DFT results

At the DFT (LDA) level, Ga2Al2P3N (space group P3m1, no. 156) (remark: doubtful: it includes the strain energy of another functional's geometry) shows a formation energy from the elements of -0.48 eV atom⁻¹.
At the MACE-MPA-0 (machine-learned potential) level, BaCaScTaO6 (space group F-43m, no. 216) shows a formation energy from the elements of -3.28 eV atom⁻¹.
At the DFT-r2SCAN level, In3GaTeS3 (space group Pm, no. 6) (+1% (001) biaxial strain) shows a distance from gallium to the furthest atom in its first coordination sphere of 2.701 angstrom and a strain along the (001) plane normal of -0.332 %.
According to evGW@r2SCAN, ordered In0.4Al0.6N (space group R3m, no. 160) (under 10 GPa) has a computed energy gap of 2.56 eV.
According to DFT-PBEsol, BaRhCoAs2 (space group I-4m2, no. 119) has a formation energy from the elements of -0.73 eV atom⁻¹.
According to OFR2, Nb3V2Ge (space group Cmmm, no. 65) (remark: doubtful: it includes the strain energy of another functional's geometry) has a formation energy from the elements of -0.14 eV atom⁻¹.
At the evGW0@r2SCAN level, hexagonal close-packed argon (under 2 GPa) shows a computed smallest direct gap of 13.87 eV. As measured, Ar (solid, Fm-3m) at ambient pressure has a band gap of 14.16 eV.
At the DFT-r2SCAN level, MgZn3S2Te2 (space group C2, no. 5) (+1.6% axial strain in the [100] direction) shows a softest optical mode frequency at q = 0 (negative if unstable) of 69.29 cm⁻¹.
According to DFT-r2SCAN, Fe3GaAl2 (space group P4/mmm, no. 123) (-2.4% (001) biaxial strain) (remark: doubtful: it relaxed to a cell whose proportions differ from the given one's by over 8%) has a V/N of 12.0 Å³/atom.
At the DFT-PBEsol level, Ag2GaBS4 (space group I-4, no. 82) shows a computed energy gap of 1.55 eV.
According to AM05, BaSb2O6 (space group P4/mmm) (+2% biaxial strain in the (001) plane, other dimensions held) has an electronic DOS in a window of about ±0.2 eV centered on the Fermi energy of 0.279 states/eV per atom.
At the r2SCAN+D3(BJ) level, K2PdS2 (space group Immm, no. 71) (remark: without LO-TO splitting) shows an ω_max(Γ) of 328 cm⁻¹.
According to DD-r2SCANH, BaGeF4 (space group Amm2, no. 38) has a computed energy gap of 6.94 eV.
According to r2SCAN+D3(BJ), alpha-bismuth telluride (-2.4% axial strain in the [1-100] direction) has a length of lattice vector a of 4.322 angstrom, a c-axis lattice parameter of 31.67 angstrom, a crystal density of 7.669 g/cc, an average nearest-neighbor distance of 3.081 angstrom, a distance from bismuth to the closest atom in its first coordination shell of 3.041 angstrom and a distance from bismuth to the furthest atom in its first coordination sphere of 3.250 angstrom. When unstrained Bi2Te3 (tetradymite structure, R-3m) is measured, the density is 7.86 g/cm³ (from X-ray cell). When unstrained Bi2Te3 (tetradymite, R-3m) is measured, a = 4.38, c = 30.45 Å (298 K).
At the MACE-MPA-0+D3(BJ) (machine-learned potential) level, Ca4ZnO5 (space group I4) (+1.8% shear strain between [001] and [110]) shows a softest optical mode frequency at q = 0 (negative if unstable) of 115.7 cm⁻¹.
According to LC-ωPBE, ordered Ga0.5Al0.5N (space group P3m1, no. 156) (-1.2% (10-10) biaxial strain) has a computed energy gap of 9.77 eV.
According to r2SCAN+rVV10, ordered Cs2Te0.5Se0.5 (space group P4/mmm, no. 123) has a computed energy gap of 1.99 eV.
At the HISS level, ZrNbGe2Sb2 (space group P4mm, no. 99) shows a V/N of 19.6 Å³/atom.
According to DFT (LDA), ordered Cs1.5Li1.5Sb (space group R-3m, no. 166) has a V/N of 35.9 Å³/atom.
According to DFT-r2SCAN, Ir10NiPt (space group I4/mmm, no. 139) has a crystal density of 21.45 g/cc, an average nearest-neighbor distance of 2.695 angstrom, a length of lattice vector a of 3.837 angstrom, a c-axis lattice parameter of 22.88 angstrom, a mean bond length at the Pt site for 12-fold coordination of 2.705 angstrom and a mean bond length at the Ni site for 12-fold coordination of 2.705 angstrom.
According to DFT-r2SCAN, cubic zinc telluride has an average high-frequency dielectric constant of 7.851, a long-wavelength index of refraction (isotropic average) of 2.802 and an optical anisotropy Δn (ne − no) of 0.000. Experimentally, ZnTe (F-43m) has an electronic permittivity of 7.28 (300 K) and a refractive index of 2.93 (cubic, point group -43m, single crystal, at 690 nm).
At the DFT-r2SCAN level, W3Ir (space group Pm-3n, no. 223) shows a crystal density of 19.88 g/cc, an average nearest-neighbor distance of 2.569 angstrom, a length of lattice vector a of 4.990 angstrom and an average distance from the W site to its 14 nearest neighbors of 2.899 angstrom.
At the DFT-PBEsol level, MnFeAl (space group P4/nmm) shows an elastic constant C13 of 147.8 GPa, an elastic constant C33 of 254.9 GPa, an elastic constant C44 of 158.1 GPa, a max. atomic spin moment ms of 1.746 Bohr magnetons, a Poisson's ratio (Voigt–Reuss–Hill average) of 0.241 and a longitudinal wave velocity of the polycrystalline aggregate of 7.010 km s⁻¹.
According to r2SCAN+D3(BJ), InSbS3 (space group C2/m, no. 12) (-1% (100) biaxial strain) has a length of lattice vector a of 19.09 angstrom, a lattice parameter b of 3.944 angstrom, a c-axis lattice parameter of 6.399 angstrom, a crystal density of 4.598 g/cc, an average nearest-neighbor distance of 2.523 angstrom and a distance from indium to the closest atom in its first coordination shell of 2.530 angstrom.